{"compound": "the gas-phase dissociative electron attachment e⁻ + SbOBr2 → SbOBr⁻ + Br", "method": "ωB97M-V//ωB97X-D3(BJ)", "remark": "not checked against measurements", "thermochemical threshold at 0 K [eV]": -0.85}